DFT results

Task: estimate the HSE06 result for BaSrAl4S8 (C222, orthorhombic) (+2% biaxial strain in the (100) plane).
Answer: calculated band gap 4.88 eV

Q: What does LDA give for LaPt4Al2 (I4/mmm)?
A: The calculated band gap is 0.00 eV.

Q: What does GAM give for Pd2Cu13 (P-1, triclinic) (+3% biaxial strain in the (001) plane)?
A: The calculated band gap is 0.00 eV.

Task: estimate the GW (G0W0@PBE) result for δ-potassium hexafluoroaluminate (started as Fm-3m).
Answer: calculated band gap 10.21 eV